We ran GGA-PBEsol on Co3Ag3O4 (space group R-3m) (remark: not the ground state; doubtful) and found that its lowest zone-center optical phonon frequency (negative if imaginary) is -90.50 cm-1.
We ran r²SCAN on ZnSnAsSb (space group R3m) and found that its lattice parameter a is 4.283 angstrom, its c lattice constant is 21.38 angstrom, its crystal density is 5.584 g/cm^3 and its mean nearest-neighbor separation is 2.601 angstrom.
When Nb$_4$Mo (space group No. 87) (-1% biaxial strain in the (001) plane) is calculated with HSE06, the electronic density of states near the Fermi level (within about 0.2 eV) is 0.985 states/eV per atom.
We ran LDA on FePt2Ni (space group P4/mmm) and found that its net magnetic moment μ is 1.14 μB/atom.